Calculated properties

compound; theory; remark; activation barrier from the adsorbed reactant [eV]
CH2NH2* → CH2NH* + H* on the Al-terminated RuAl(100) surface; r2SCAN+rVV10//rev-vdW-DF2; the same calculation in rev-vdW-DF2 missed its lab check; 1.10